{"compound": "hydroxylated (-111) face of monoclinic-phase ZrO2 bearing 4.5 bridging OH groups per square nanometer", "system": "surface Zr atom (bonded to 6 O; 1.4 Å below the adsorbate-free surface's top heavy atom) beside intact adsorbed acetic acid, surface concentration Γ = 0.75 nm⁻²", "method": "HSE06 ΔSCF on r2SCAN+rVV10 geometries", "remark": "its lab check passed, but had no case like this; its calibration, in a metal, may not carry over; at best metastable, as a reacted form is lower; a bond of the surface opens; less sure for a transition metal in a compound", "Zr 3d5/2 core-electron binding energy (CEBE) from the adsorbate-free substrate's vacuum level on a scale anchored to one measured line [eV]": 186.45}